Computed values

monoclinic Ir3 Pd1 Si4 (Pm, No. 6) / r²SCAN / compression modulus 211 GPa
monoclinic As2 Bi1 Sc6 Se3 (C2/m, No. 12) / r²SCAN / compression modulus 80 GPa
monoclinic Ba5 Si1 (C2/m, No. 12) / r²SCAN / compression modulus 10 GPa
tetragonal Al4 Ge2 La2 Pd1 (I4/mmm, No. 139) / r²SCAN / compression modulus 83 GPa